DFT results

Within vdW-DF-C09, Ba2 Ca2 Cd1 Zn1 in Pm (remark: doubtful: it includes the strain energy of another functional's geometry) is found to have a ΔH_mix relative to BaCaZn (Cmcm) and BaCaCd (Cmcm) of 7.003 meV/atom.